DFT results

Calculations on CrIr₄ (I4/m, tetragonal) (with the lattice vectors of CrCo₄) with PBEsol yield a near-Fermi-level density of states (DOS, window half-width ≈ 0.2 eV) of 0.630 states/eV per atom.
With r²SCAN, we obtain for Ba₆AlSbAs (P6̄, hexagonal) a near-Fermi-level density of states (DOS, window half-width ≈ 0.2 eV) of 0.756 states/eV per atom.
With PBEsol+SOC, we obtain for Ni₂TaAl (P4/mmm, tetragonal) a near-Fermi-level density of states (DOS, window half-width ≈ 0.2 eV) of 0.661 states/eV per atom.
Calculations on Cr₂MoVN₄ (P6̄m2, hexagonal) with vdW-DF2 yield a near-Fermi-level density of states (DOS, window half-width ≈ 0.2 eV) of 0.578 states/eV per atom.
With HSE06, we obtain for Mg₆AgGa₂ (P6̄2m, hexagonal) a near-Fermi-level density of states (DOS, window half-width ≈ 0.2 eV) of 0.323 states/eV per atom, a Voigt–Reuss–Hill shear modulus of 26.99 GPa, a modulus of elasticity (Hill average) of 68.48 GPa, an elastic constant C11 of 104.0 GPa, an elastic constant C12 of 25.72 GPa and an elastic constant C13 of 32.57 GPa.
With rMGGAC, we obtain for Fe₂CrCSn (P4/mmm, tetragonal) (remark: doubtful) a near-Fermi-level density of states (DOS, window half-width ≈ 0.2 eV) of 0.625 states/eV per atom, a spin polarization near EF of -28.83 % and a largest local spin magnetic moment μ_spin of 2.649 μ_B.
With OFR2, we obtain for L12 HfPt₃ a near-Fermi-level density of states (DOS, window half-width ≈ 0.2 eV) of 0.064 states/eV per atom.
With PBEsol, we obtain for VTi₂C₂ (P6₃/mmc, hexagonal) a near-Fermi-level density of states (DOS, window half-width ≈ 0.2 eV) of 0.485 states/eV per atom.